Q: What does r²SCAN+rVV10 give for MgTe in Fm-3m (temperature: 300)?
A: The lattice thermal conductivity κL in the c direction at 300 K from the phonon BTE with the r2SCAN functional is 5.14 W/m-K.

Task: estimate the r²SCAN result for Sc4Ca2SiSe5 in P2/m.
Answer: bandwidth of hyperbolic dispersion 0.50 eV, C*ab 6, CIELAB lightness 57, a* value 6, yellowness (b*) 2 and lowest principal plasma energy 1.54 eV

Task: estimate the a thermal average over PBEsol's bands (fitted to HSE06's, with spin-orbit coupling) result for chalcopyrite CuBSe2 in I-42d (carriers: holes).
Answer: hole conductivity effective mass (HSE06 bands) 0.484 m_e

Task: estimate the HSE06 result for Nb2Bi2Li2O9 in P-3c1.
Answer: calculated energy band gap 4.0 eV